First-principles data

one-shot HSE06 on r²SCAN+rVV10 orbitals and geometries run on free-standing fluorite (Fm-3m) CeO2(100) slab with 6 cation layers, each surface carrying 2 added H2O per 29 Å² (remark: not checked against measurements) finished: energy relative to the bulk cubic (fluorite, Fm-3m) phase and free H2O at 0 K = 11.2 meV per cation